TaSi3C4 [P-43m] / GGA-PBE / alloy formation enthalpy from the F-43m parent compounds SiC and TaC: 315.8 meV/atom